DFT results

According to r²SCAN, Cr3MoN2 [Imm2] has a density of states within about 0.2 eV of the Fermi energy of 0.697 states/eV per atom.
According to LDA, strontium calcium ruthenium oxide (SrCaRu₂O₆) [Imm2] has an E_form of -2.21 eV per atom.